Calculated properties

Na3LiZr2O6 [C2/m] was studied in r2SCAN meta-GGA, where its electrons per atom (filled shells, Zr 4d) equals 1.8, its band centre from the valence band top (filled shells, Zr 4d) equals -2.40 eV, its electrons per atom (filled shells, O 2p) equals 5.1 and its band centre from the valence band top (filled shells, O 2p) equals -1.36 eV.
Within r2SCAN meta-GGA, AlNiY [No. 62] is found to have a plasma frequency of 3.22 eV, a rms Fermi velocity of 3.72 ×10⁵ m/s, a resistivity times mean free path of 19.6 ×10⁻¹⁶ Ω m², a lowest plasma frequency of 2.62 eV, a highest plasma frequency of 3.63 eV and a resistivity times mean free path along best axis of 16.4 ×10⁻¹⁶ Ω m².
Within r2SCAN+U, EuZn [No. 221] is found to have a mean spins with what they induce (Eu) of 7.33 μB.
Ba6Pd2S [No. 14] was studied in r2SCAN meta-GGA, where its nearest neighbours (Ba–S) equals 3.09 Å and its nearest neighbours (Ba–Pd) equals 3.14 Å.
Within r2SCAN+U, MgNi2O4 [No. 62] is found to have a magnetisation of 0.37 T and a spin polarisation at Fermi level of 100 %.
Within r2SCAN meta-GGA, Ag4Ca3Si2 [No. 12] is found to have a field gradient Vzz (Si) of 2.10 ×10²¹ V/m² and a field gradient's asymmetry (Si) of 0.27.
AcBr6In2K [No. 146] was studied in HSE06 hybrid DFT, where its calculated least direct gap equals 4.17 eV, its calculated band gap with spin-orbit coupling equals 3.91 eV and its calculated least direct gap with spin-orbit coupling equals 4.07 eV.
Cs3YTh2S6 [C2/m] was studied in r2SCAN+rVV10, where its plasma frequency equals 2.49 eV, its rms Fermi velocity equals 3.70 ×10⁵ m/s, its resistivity times mean free path equals 30.5 ×10⁻¹⁶ Ω m², its lowest plasma frequency equals 1.60 eV, its highest plasma frequency equals 2.84 eV and its resistivity times mean free path along best axis equals 23.8 ×10⁻¹⁶ Ω m².
BiMn3O8 [No. 212] was studied in r2SCAN+U, where its mean Bader charge (Bi) equals 2.18 e, its mean Bader charge (Mn) equals 1.98 e and its mean Bader charge (O) equals -1.02 e.
AsNiRu [No. 216] was studied in r2SCAN meta-GGA, where its states at the Fermi level per eV per atom of its element (Ni 3d) equals 0.39, its states at the Fermi level per eV per atom of its element (Ru 4d) equals 0.75, its states at the Fermi level per eV per atom of its element (As 4s) equals 0.035 and its states at the Fermi level per eV per atom of its element (As 4p) equals 0.13.
Zn6Ga2Al [P-1] was studied in r2SCAN meta-GGA, where its elastic constant (C45) equals -0.3 GPa, its elastic constant (C46) equals -0.5 GPa and its elastic constant (C56) equals 18.5 GPa.
Au2Ga3Sc3 [No. 63] was studied in r2SCAN meta-GGA, where its nearest neighbours (Ga–Ga) equals 2.50 Å, its nearest neighbours (Au–Ga) equals 2.53 Å and its nearest neighbours (Sc–Ga) equals 2.87 Å.
Within r2SCAN+rVV10, Ca3YTe4 [Cmmm] is found to have a formation energy of -1.8 eV/atom.
Within r2SCAN meta-GGA, ZrCuAl [Imma] is found to have a magnetisation of 0.25 T and a spin polarisation at Fermi level of -3 %.
Cu3Ge5Sr2 [No. 72] was studied in r2SCAN meta-GGA, where its states at the Fermi level equals 0.27 per eV per atom.
BiPd2Sb [No. 187] was studied in r2SCAN meta-GGA, where its shear modulus equals 28.4 GPa, its Young's modulus equals 78.2 GPa, its Poisson ratio equals 0.38, its density equals 10.4 g/cm³, its hydrostatic bulk modulus equals 107 GPa and its universal anisotropy index equals 0.76.